Calculated properties

| Compound | Symmetry | Case | Theory | Remark | Surface energy per unit area [J/m^2] |
|---|---|---|---|---|---|
| GaRh2La2(110) slab | Cmce | t_film = 7.6 Å | r2SCAN+SOC | doubtful: it includes the strain energy of another functional's geometry | 1.13 |